Computed values

We ran r²SCAN on Ag in fcc Rh: grain-boundary diffusion, Σ9 (221)[11̄0] symmetric tilt (remark: this method missed its lab check) and found that its energy of substitutional Ag above the most favourable Ag configuration there is 0.00 eV, its energy of substitutional Ag paired with an Rh-site vacancy, relative to the lowest-energy Ag state there is 0.56 eV and its energy difference between the Ag interstitial or interstitialcy and the most stable state of Ag there is 1.88 eV.